Simulation summary

compound & space group & functional & remark & result \\
\hline
Mo2Te3Se & P3m1 & r²SCAN+rVV10 & - & EFG Vzz (Se) -9.71 ×10²¹ V/m²; ηQ(Se) 0.00 \\
Sc-Mg compound Sc8Mg & Fmmm & DFT-r2SCAN & metallic, and in good metals electrons carry most of the heat & bulk modulus divided by modulus of rigidity 2.05; longitudinal speed of sound 5.57 km/s; transverse sound velocity 3.03 km/s; average speed of sound 3.37 km/s; T_Debye 344 K; minimum lattice thermal conductivity 0.76 W m⁻¹ K⁻¹ \\
Y-Mn-Pd compound YMnPd6 & P4/mmm & DFT-r2SCAN & - & net magnetic moment μ 0.00 μB/atom \\
hafnium ruthenium silicide Hf2RuSi2 & C2/m & DFT-r2SCAN & - & N(EF) including spin-orbit coupling 0.35 per eV per atom; binding energy per atom relative to free atoms (SOC included) 6.40 eV per atom \\